ZrAgGa2 in P4/mmm, at 6 GPa by rev-vdW-DF2 => average DOS within approximately ±0.2 eV of the Fermi level 0.349 states/eV per atom, Fermi-surface average of vF 6.340 10⁵ m/s
Ba2Te2SeS in No. 1 by PBEsol (remark: without LO-TO splitting) => ω_max(Γ) 199 cm^-1